Computed values

Compound & Space group & Case & Theory & Remark & Result \\
\hline
InSbSeTe2 & - & 2D form, biaxially strained in plane by +1.5% & PW91 & - & electron effective mass 0.31 m_e \\
ordered Zr0.5Ti0.5C & Pmmn & - & optB88-vdW & doubtful: it includes the strain energy of another functional's geometry & formation energy -0.98 eV/atom \\